Formula  Space group  Theory  Remark  Result
LiRh  P-6m2  SevenNet-l3i5 (machine-learned potential)  without LO-TO splitting  highest Γ-point phonon frequency 335 1/cm
HfZrSi2O8  I-4m2  MACE-MPA-0 (machine-learned potential)  -  cell volume per atom 11.2 Å3/atom